Calculated properties

Calculations on ScCoGe [#189] with r2SCAN meta-GGA (remark: the magnetic order is undecided) yield a magnetic moment of 0.12 μB per atom.
With r2SCAN meta-GGA, we obtain for LaCuGa2 [#65] a magnetic moment of 0.00 μB per atom.
Calculations on Sc3CdC2 [#194] with r2SCAN meta-GGA yield a magnetic moment of 0.00 μB per atom.
With r2SCAN meta-GGA, we obtain for LiMg2Zn [#225] a magnetic moment of 0.00 μB per atom.
Calculations on Mg2CdS3 [Cc] with r2SCAN+rVV10 yield a magnetic moment of 0.00 μB per atom.
With r2SCAN+rVV10, we obtain for Ga2Te3 [#167] a magnetic moment of 0.00 μB per atom.
Calculations on Sr4ZrTi3O12 [#47] with HSE06 hybrid DFT yield a magnetic moment of 0.00 μB per atom.
Calculations on Mg2CdZn2Se5 [#44] with r2SCAN+rVV10 yield a magnetic moment of 0.00 μB per atom.
Calculations on BaCdAsH [P4/nmm] with HSE06+D3 yield a magnetic moment of 0.00 μB per atom.
With r2SCAN+rVV10, we obtain for SrAg4Ga2 [#65] a magnetic moment of 0.00 μB per atom.
Calculations on MnPd5S [P4/mmm] with r2SCAN+rVV10 yield a magnetic moment of 0.00 μB per atom.
Calculations on Dy4Pd3AgBi4 [#215] with r2SCAN meta-GGA (remark: 4f moments left out) yield a magnetic moment of 0.00 μB per atom.
With r2SCAN+rVV10, we obtain for DyZnSn [P63/mmc] (remark: 4f moments left out) a magnetic moment of 0.00 μB per atom.
Calculations on Ca2GeO4 [#74] with r2SCAN+rVV10 yield a magnetic moment of 0.00 μB per atom.
Calculations on Ni2PtGa [#123] with r2SCAN meta-GGA yield a magnetic moment of 0.24 μB per atom.
With r2SCAN meta-GGA, we obtain for RbPrB12 [#225] (remark: 4f moments left out) a magnetic moment of 0.00 μB per atom.
Calculations on Ag7CuAu8F32 [#97] with PBE0 yield a magnetic moment of 0.00 μB per atom.
With DFT (PBEsol), we obtain for Zr5Sn3C [#193] a magnetic moment of 0.00 μB per atom.
Calculations on CrGe15Te8Se8 [P1] with r2SCAN meta-GGA yield a magnetic moment of 0.12 μB per atom.
With HSE06 hybrid DFT, we obtain for BaIn2Se4 [#70] a magnetic moment of 0.00 μB per atom.
With r2SCAN0, we obtain for Sr8CeZr7O24 [P-1] a magnetic moment of 0.00 μB per atom.
Calculations on Fe3Co3Ga2 [#47] with r2SCAN meta-GGA yield a magnetic moment of 1.51 μB per atom.
Calculations on CoGa2 [#70] with r2SCAN meta-GGA yield a magnetic moment of 0.00 μB per atom.
With r2SCAN meta-GGA, we obtain for YHfSn [#129] (remark: the magnetic order is undecided) a magnetic moment of 0.02 μB per atom.
With r2SCAN meta-GGA, we obtain for La2Rh2Cd [#127] a magnetic moment of 0.00 μB per atom.
With r2SCAN meta-GGA, we obtain for Cd2As2O7 [#15] a magnetic moment of 0.00 μB per atom.
With r2SCAN+U+rVV10, we obtain for CuGa2(SeO3)4 [P21/c] (remark: the magnetic order is undecided) a magnetic moment of 0.00 μB per atom.
Calculations on spodumene (LiAlSi2O6) with r2SCAN meta-GGA yield a magnetic moment of 0.00 μB per atom.
Calculations on Ca2Pd2Cd [#71] with r2SCAN meta-GGA yield a magnetic moment of 0.00 μB per atom.
With r2SCAN meta-GGA, we obtain for ThMo2Ge2C [#123] a magnetic moment of 0.00 μB per atom.
With r2SCAN meta-GGA, we obtain for pyrochlore Tb2Zr2O7 (remark: 4f moments left out) a magnetic moment of 0.00 μB per atom.
With r2SCAN meta-GGA, we obtain for PrTa2N4 [#63] (remark: 4f moments left out) a magnetic moment of 0.00 μB per atom.